Computed values

hexagonal GaN, Li_Ga–Al_Ga, charge -1, spin 1/2, about C1 symmetry, nucleus: Ga with 4 N at 1.93 to 1.96 Å, 1.94 Å from the atom with the most spin, the lower in isotropic coupling's size of 2 such; HSE06 (remark: the isotropic part lacks core polarization); smallest-magnitude principal value of the ⁶⁹Ga hyperfine tensor -92.5 MHz; ⁶⁹Ga principal hyperfine coupling constant (second largest in magnitude) -93.2 MHz; ⁶⁹Ga A-tensor eigenvalue of largest magnitude -93.9 MHz